Computed values

crystal	symmetry	system	theory	remark	surface formation energy [J m⁻²]	expt.
rocksalt indium monoarsenide	-	(110) surface plane, 16.0 Å film	DFT-r2SCAN	-	0.6	InAs (F-43m): surface energy = 0.43 J/m² (single crystal, (110) face, indentation)
V2GaC	R3m	(11-20) surface plane, 8.7 Å film	MACE-MPA-0 (machine-learned potential)	-	2.6	-
Pt5Zn4Ga	P4/mmm	(101) surface plane, 11.2 Å film	DFT-r2SCAN	doubtful: it includes the strain energy of another functional's geometry	1.6	-
RuAl3	P4_2/mnm	(100) surface plane, 9.7 Å film	PET-OMat-S (machine-learned potential)	-	2.1	-
NbMo	P4/nmm	(100) surface, 6.8 Å film	DFT-PBEsol	-	2.9	-
Zr4CuSe4S4	F-43m	(001) surface plane, 15.6 Å film	DFT (LDA)	doubtful: it includes the strain energy of another functional's geometry	0.6	-
TaVCrC2	R3m	(11-20) surface plane, 7.4 Å film	PET-OMat-S (machine-learned potential)	-	2.9	-
InGa3N3As	Cm	(010) surface plane, 7.0 Å film	DFT-PBEsol	-	0.5	-
TiMnO4	I-4m2	(100) surface plane, 5.6 Å film	DFT-r2SCAN	-	1.0	-
Ti5Co6Ni	Immm	(001) surface, 11.8 Å film	DFT-r2SCAN	-	2.4	-
V3Cu	Cmmm	(010) surface plane, 3.9 Å film	DFT-PBEsol	-	2.4	-
BaMgSnAs2	Cmc2_1	(100) surface plane, 6.8 Å film	WC	doubtful: it includes the strain energy of another functional's geometry	0.7	-